DFT results

- Al4CuPdY2 (space group Amm2), Zn_Al (12-fold site), substitution level 1/16: r²SCAN lattice constant a 6.827 Å, lattice constant b 4.239 Å, lattice constant c 10.22 Å, mean distance from the doped site to its 12 nearest neighbours 2.963 Å, change in volume per atom -0.140 %
- HgBeGeSe4 (space group I-4): RS-DDH calculated widest gap near the Fermi level 1.659 eV, calculated gap between filled and empty levels 1.659 eV